[DFT (r2SCAN)] La3AlO6 (space group Cmc21, no. 36): lattice thermal conductivity in its best direction at 300 K by the Boltzmann equation in r2SCAN = 4.10 W/(m K)
[r²SCAN+rVV10] Sr4SbI5 (space group C2/m): lattice thermal conductivity in its best direction at 300 K by the Boltzmann equation in r2SCAN = 1.25 W/(m K)
[DFT (r2SCAN)] beta-zinc tetraborate: lattice thermal conductivity in its best direction at 300 K by the Boltzmann equation in r2SCAN = 25.17 W/(m K)
[DFT (r2SCAN)] ordered MgSe0.2S0.8 (space group R-3m, no. 166), temperature: 300: lattice thermal conductivity in its best direction at 300 K by the Boltzmann equation in r2SCAN = 6.77 W/(m K), mean lattice thermal conductivity with one isotope of each element at 300 K by the Boltzmann equation in r2SCAN = 6.32 W/(m K), share of the heat-carrying phonons' scattering that is by four-phonon collisions at 300 K by the Boltzmann equation in r2SCAN = 13.8 %, free path beyond which half of the heat is carried at 300 K by the Boltzmann equation in r2SCAN = 11.3 nm, lattice thermal conductivity along a at 300 K by the Boltzmann equation in r2SCAN = 6.77 W/(m K), lattice thermal conductivity along b at 300 K by the Boltzmann equation in r2SCAN = 6.77 W/(m K)
[r²SCAN+rVV10] ordered PbTe0.5Se0.5 (space group R-3m, no. 166): lattice thermal conductivity in its best direction at 300 K by the Boltzmann equation in r2SCAN = 1.26 W/(m K)
[DFT (r2SCAN)] Zn2SiS4 (space group I-4, no. 82), temperature: 300: lattice thermal conductivity in its best direction at 300 K by the Boltzmann equation in r2SCAN = 11.24 W/(m K), mean lattice thermal conductivity with one isotope of each element at 300 K by the Boltzmann equation in r2SCAN = 11.34 W/(m K), share of the heat-carrying phonons' scattering that is by four-phonon collisions at 300 K by the Boltzmann equation in r2SCAN = 6.4 %, free path beyond which half of the heat is carried at 300 K by the Boltzmann equation in r2SCAN = 202.3 nm, lattice thermal conductivity along a at 300 K by the Boltzmann equation in r2SCAN = 11.24 W/(m K), lattice thermal conductivity along b at 300 K by the Boltzmann equation in r2SCAN = 11.24 W/(m K)
[DFT (r2SCAN)] NdZnAsO (space group P4/nmm, no. 129): lattice thermal conductivity in its best direction at 300 K by the Boltzmann equation in r2SCAN = 7.79 W/(m K)
[r²SCAN+rVV10] BiSiTe3 (space group P-31m): lattice thermal conductivity in its best direction at 300 K by the Boltzmann equation in r2SCAN = 2.96 W/(m K)
[DFT (r2SCAN)] CaTeO3 (space group P21): lattice thermal conductivity in its best direction at 300 K by the Boltzmann equation in r2SCAN = 1.27 W/(m K)
[DFT (r2SCAN)] CdInPS (space group R3m, no. 160): lattice thermal conductivity in its best direction at 300 K by the Boltzmann equation in r2SCAN = 18.90 W/(m K), rise in the lattice thermal conductivity in r2SCAN at 300 K with one isotope of each element = 3.32 %
[r²SCAN+rVV10] CuPdSbS3 (space group P212121, no. 19): lattice thermal conductivity in its best direction at 300 K by the Boltzmann equation in r2SCAN = 4.12 W/(m K)
[DFT (r2SCAN)] InS (space group Pnnm): lattice thermal conductivity in its best direction at 300 K by the Boltzmann equation in r2SCAN = 8.80 W/(m K)
[DFT (r2SCAN)] yttrium aluminum garnet (YAG): lattice thermal conductivity in its best direction at 300 K by the Boltzmann equation in r2SCAN = 9.61 W/(m K)
[DFT (r2SCAN)] CdGaAsS (space group R3m): lattice thermal conductivity in its best direction at 300 K by the Boltzmann equation in r2SCAN = 14.61 W/(m K)
[DFT (r2SCAN)] DySbO4 (space group P-1, no. 2): lattice thermal conductivity in its best direction at 300 K by the Boltzmann equation in r2SCAN = 6.05 W/(m K)
[DFT (r2SCAN)] SrAs2P (space group P-1), temperature: 300 (remark: without scattering by electrons; metallic, and in good metals electrons carry most of the heat; the lattice part leaves out scattering by electrons, so may be too high): lattice thermal conductivity in its best direction at 300 K by the Boltzmann equation in r2SCAN = 3.78 W/(m K), mean lattice thermal conductivity with one isotope of each element at 300 K by the Boltzmann equation in r2SCAN = 2.78 W/(m K), lattice thermal conductivity along a at 300 K by the Boltzmann equation in r2SCAN = 3.73 W/(m K), lattice thermal conductivity along b at 300 K by the Boltzmann equation in r2SCAN = 2.72 W/(m K), lattice thermal conductivity along c at 300 K by the Boltzmann equation in r2SCAN = 2.13 W/(m K)
[r²SCAN+rVV10] thallium bismuth selenide (space group R-3m, no. 166): lattice thermal conductivity in its best direction at 300 K by the Boltzmann equation in r2SCAN = 1.18 W/(m K)
[DFT (r2SCAN)] CuIn3Se5 (space group P1, no. 1): lattice thermal conductivity in its best direction at 300 K by the Boltzmann equation in r2SCAN = 3.46 W/(m K)
[r²SCAN+rVV10] MgBeSn2P4 (space group I-4): lattice thermal conductivity in its best direction at 300 K by the Boltzmann equation in r2SCAN = 20.64 W/(m K)
[DFT (r2SCAN)] wolframite-type gallium tantalate (space group P2/c, no. 13), temperature: 300: lattice thermal conductivity in its best direction at 300 K by the Boltzmann equation in r2SCAN = 11.83 W/(m K), mean lattice thermal conductivity with one isotope of each element at 300 K by the Boltzmann equation in r2SCAN = 9.59 W/(m K), share of the heat-carrying phonons' scattering that is by four-phonon collisions at 300 K by the Boltzmann equation in r2SCAN = 3.5 %, free path beyond which half of the heat is carried at 300 K by the Boltzmann equation in r2SCAN = 40.3 nm, lattice thermal conductivity along a at 300 K by the Boltzmann equation in r2SCAN = 10.15 W/(m K), lattice thermal conductivity along b at 300 K by the Boltzmann equation in r2SCAN = 6.82 W/(m K)
[r²SCAN+rVV10] WSeS (space group P-3m1): lattice thermal conductivity in its best direction at 300 K by the Boltzmann equation in r2SCAN = 80.74 W/(m K)
[DFT (r2SCAN)] sodium silicide (space group C2/c, no. 15): lattice thermal conductivity in its best direction at 300 K by the Boltzmann equation in r2SCAN = 0.94 W/(m K)
[DFT (r2SCAN)] NaZn2GaTe4 (space group I-42m, no. 121): lattice thermal conductivity in its best direction at 300 K by the Boltzmann equation in r2SCAN = 2.19 W/(m K), rise in the lattice thermal conductivity in r2SCAN at 300 K with one isotope of each element = 1.28 %
[DFT (r2SCAN)] ordered AlSb0.5As0.5 (space group I-42d, no. 122), temperature: 300: lattice thermal conductivity in its best direction at 300 K by the Boltzmann equation in r2SCAN = 44.94 W/(m K), mean lattice thermal conductivity with one isotope of each element at 300 K by the Boltzmann equation in r2SCAN = 44.58 W/(m K), share of the heat-carrying phonons' scattering that is by four-phonon collisions at 300 K by the Boltzmann equation in r2SCAN = 15.1 %, free path beyond which half of the heat is carried at 300 K by the Boltzmann equation in r2SCAN = 391.0 nm, lattice thermal conductivity along a at 300 K by the Boltzmann equation in r2SCAN = 44.94 W/(m K), lattice thermal conductivity along b at 300 K by the Boltzmann equation in r2SCAN = 44.94 W/(m K)